DFT (PBEsol) predicts that LaCsS2O8 (P-3m1, trigonal) (remark: doubtful) has a directional harmonic mean hole mass ⟨1/m_h*⟩⁻¹ of 2.630 m0.

r2SCAN meta-GGA predicts that ScCsS2 (P-3m1, trigonal) has a directional harmonic mean hole mass ⟨1/m_h*⟩⁻¹ of 0.537 m0.

r2SCAN meta-GGA gives GaRbSbH (P3m1, trigonal) a directional harmonic mean hole mass ⟨1/m_h*⟩⁻¹ of 0.132 m0.

optB88-vdW predicts that PbCaRb2O4 (P2/m, monoclinic) has a directional harmonic mean hole mass ⟨1/m_h*⟩⁻¹ of 1.497 m0.